LuCo$_{4}$P$_{2}$ (P4$_{2}$/mnm, #136) by GGA-PBEsol -> ΔE$_{f}$ -0.85 eV per atom
YSc$_{2}$In$_{3}$N$_{6}$ (P3m1, #156), ε$_{biax}$ = +2% in the (0001) plane, all other strains zero by GGA-PBEsol (remark: doubtful) -> electron effective mass 0.51 mₑ